Computed values

NiCo3Te8 in P-3m1, reaction: uptake_S
functional: the RPA on a reaction (on r²SCAN's orbitals)
energy released on reaction with solid S (RPA): 0.42 eV per S atom

ε-cobalt monosilicide, reaction: uptake_S
functional: the RPA on a reaction (on r²SCAN's orbitals, with some energies from r²SCAN)
remark: with the correction of another form of a product
energy released on reaction with solid S (RPA): 0.73 eV per S atom